Task: estimate the DFT-HSE06 result for Bi_Ge or Bi_Si substitutional defect at the PtSi(110)/Si₀.₅Ge₀.₅(111) interface (1.25 x 10^14 cm^-2) (remark: the Fermi level reaches a band edge; a lone dopant may differ; an idealized interface; the same calculation in r2SCAN failed its lab check).
Answer: Schottky barrier height change for electrons relative to the clean interface -0.20 eV

Q: What does HSE06 with r2SCAN's spin-orbit shift give for 1L-HfNBr/1L-MoTe₂?
A: The theoretical energy gap of MoTe₂ is 1.367 eV and the theoretical energy gap of HfNBr is 2.972 eV.

Q: What does DFT-r2SCAN give for Si-site Ge at the interface of TiSi₂(010) (C54 structure) with silicon (001) (1.35 x 10^14 cm^-2) (remark: an idealized interface; this method failed its lab check)?
A: The Schottky barrier height change for electrons relative to the clean interface is 0.00 eV.

Task: estimate the DFT-r2SCAN result for the 4H-SiC(0001)–Er₅Ga₃ interface.
Answer: interface energy 1.26 J m⁻²

Task: estimate the r2SCAN+rVV10 result for a ZrRh₃(110) (Pm3̄m)/AlGaAs₂(100) (P4̄m2) [zincblende (110)] stack.
Answer: shortest nearest-neighbor distance across the interface 2.26 Å and interface dipole barrier -0.10 eV

Task: estimate the DFT-r2SCAN result for crystalline AuPt/amorphous HfO₂, with 4.5 O/nm² at the interface (remark: a learned potential made the glass; this method failed its lab check).
Answer: eWF 6.349 eV

Task: estimate the HSE06 with r2SCAN's spin-orbit shift result for 1L-MoSi₂N₄/1L-PtSe₂.
Answer: theoretical energy gap of PtSe₂ 1.741 eV and theoretical energy gap of MoSi₂N₄ 2.396 eV

Q: What does r2SCAN+rVV10 with HSE06 band edges give for the Cu(110)/1L-SnS₂ contact (remark: the sheet didn't stay whole; this method failed a lab check: a barrier's change between two contacts, against spectra)?
A: The n-type Schottky barrier height is 0.538 eV and the p-type Schottky barrier height is 1.926 eV.

Task: estimate the r2SCAN+rVV10 with HSE06 band edges result for Ba₂SnO₄(001) (I4/mmm) with a SnO(001) (P4/nmm) overlayer.
Answer: valence band offset of SnO with respect to Ba₂SnO₄ 0.89 eV and conduction band offset of SnO with respect to Ba₂SnO₄ -3.29 eV

Task: estimate the r2SCAN+rVV10 result for P63/mmc BN(0001) on R3c BaB2O4(11-20).
Answer: work of separation W_sep 0.46 J m⁻², shortest nearest-neighbor distance across the interface 1.55 Å and interface dipole barrier 0.88 eV

Q: What does r2SCAN+rVV10 with HSE06 band edges give for MoSi₂(001) (I4/mmm) deposited on CaIr₂P₂(101̄0) (P3₂21) (remark: this method failed a lab check: a barrier's change between two metals on one substrate)?
A: The n-type Schottky barrier height is 0.44 eV and the p-type Schottky barrier height is 0.23 eV.

Q: What does r2SCAN+rVV10 with HSE06 band edges give for Fd-3m La2Zr2O7(110) on I4/m XeIF7(112)?
A: The valence band offset of La₂Zr₂O₇ with respect to XeIF₇ is 2.07 eV and the conduction band offset of La₂Zr₂O₇ with respect to XeIF₇ is 2.92 eV.